- amorphous form of InGaZnO4, Ga atom (neighbours O at 1.89, 1.94, 1.97 and 1.97 Å; H at 1.69 Å; nearest metal In at 3.00 Å; 1.69 Å from the defect) at an O vacancy holding one H (charge +1; as H on metal; the missing O was bonded to 2 In, 1 Ga and 1 Zn; nearest metals Ga at 2.0 Å, In at 2.3 Å, Zn at 2.3 Å, In at 2.4 Å and Zn at 3.3 Å): HSE06 ΔSCF on r²SCAN geometries (remark: not checked against measurements; a learned potential made the glass; without the cell's charged background, about 0.2 eV higher per unit of positive charge) gallium 2p core-level binding energy minus its mean value in the film without defects 0.46 eV
- alpha-quartz silica in P3221, complex formed by an interstitial H atom and O-site N, charge -1, spin 1/2, about C1 symmetry, nucleus: H with 1 N at 1.08 Å, part of the defect and with the most spin: HSE06 (remark: this charge is never the stable one) ¹H isotropic hyperfine coupling constant 19.7 MHz, axial component b of the ¹H hyperfine tensor (with A∥ = a + 2b) 26.4 MHz, spin density integrated over the atom's Voronoi cell 0.277 electrons, integrated s spin density inside the atomic PAW sphere 0.007 electrons, l = 1 component of the spin population in the atom's PAW sphere 0.015 electrons